At the r²SCAN+rVV10//rev-vdW-DF2 level, the reaction Ru(C2H5)Cp(CO)2* → Ru(C2H4)Cp(CO)2* + H* on Ru(0001) precovered with 1.9 (Cp) per nm² (A = 1.59 nm²) (remark: the same calculation in rev-vdW-DF2 missed its lab check on clean surfaces' barriers) shows an activation barrier from the adsorbed reactant of 0.92 eV, an energy of the transition state relative to the gas-phase reactant of -2.39 eV and an energy of the transition state less that on the clean surface, both relative to the gas of 0.21 eV. According to rev-vdW-DF2, the transfer of one O atom from adsorbed cyclo[CH(O)CHCHCHCHCH] to the Mo(321) surface to leave adsorbed C6H6 (remark: this method missed its lab check) has an activation barrier from the adsorbed reactant of 0.19 eV. According to RPBE//rev-vdW-DF2, the reaction RhF* → Rh* + F* on Rh(111) has an activation barrier from the adsorbed reactant of 0.83 eV.